InAlAsBi [Pm], neutral In-on-Al antisite (site 1 of 2), 32-atom cell
functional: r²SCAN
mean outward relaxation of the nearest neighbours around the defect: 0.142 Å
largest displacement of a host atom: 0.146 Å

ScGa2AlO6 [R3], neutral Ga-on-Al antisite defect, calculated in a cell of 40 atoms
functional: GGA-PBE
mean outward relaxation of the nearest neighbours around the defect: 0.062 Å
largest displacement of a host atom: 0.075 Å

WVSe4 [P-6m2], neutral W vacancy, calculated in a cell of 24 atoms
functional: PBE+D3(BJ)
mean outward relaxation of the nearest neighbours around the defect: -0.034 Å
largest displacement of a host atom: 0.040 Å

TiNbSi4 [Amm2], neutral Si vacancy (site 1 of 4), calculated in a cell of 30 atoms
functional: GGA-PBEsol
mean outward relaxation of the nearest neighbours around the defect: -0.059 Å
largest displacement of a host atom: 0.264 Å

δ-TiCu, neutral Cu vacancy, calculated in a cell of 32 atoms
functional: r²SCAN
mean outward relaxation of the nearest neighbours around the defect: -0.007 Å
largest displacement of a host atom: 0.133 Å

Hf3ZrS5Se3 [Pm], neutral S vacancy (site 2 of 5), 24-atom cell
functional: PBE+D3(BJ)
mean outward relaxation of the nearest neighbours around the defect: 0.059 Å
largest displacement of a host atom: 0.065 Å

Ba2LaTaO6 [R-3], neutral O vacancy, calculated in a cell of 30 atoms
functional: r²SCAN
mean outward relaxation of the nearest neighbours around the defect: 0.011 Å
largest displacement of a host atom: 0.143 Å

Ta6NbRu5Cu2 [Pm], neutral Ru-on-Cu antisite (13-fold site), 28-atom cell
functional: GGA-PBEsol
mean outward relaxation of the nearest neighbours around the defect: 0.007 Å
largest displacement of a host atom: 0.079 Å

ordered Al0.5Ga0.5P [P4/mmm], neutral Al-on-P antisite defect (next to 4 Al and 2 Ga), calculated in a cell of 32 atoms
functional: GGA-PBEsol
mean outward relaxation of the nearest neighbours around the defect: 0.171 Å
largest displacement of a host atom: 0.186 Å

TaNbMoSi6 [P2], neutral Nb-on-Si antisite (next to 1 Mo, 3 Nb, 9 Si and 1 Ta), 36-atom cell
functional: GGA-PBE
mean outward relaxation of the nearest neighbours around the defect: 0.018 Å
largest displacement of a host atom: 0.134 Å

GaAlNAs [P3m1], neutral As vacancy, calculated in a cell of 36 atoms
functional: GGA-PBEsol
mean outward relaxation of the nearest neighbours around the defect: -0.195 Å
largest displacement of a host atom: 0.438 Å

ordered Mg0.5Zn0.5O [P3m1], neutral Zn vacancy, (0001)-oriented, in-plane biaxial strain of -1%, supercell size 36 atoms
functional: GGA-PBE
mean outward relaxation of the nearest neighbours around the defect: 0.231 Å
largest displacement of a host atom: 0.350 Å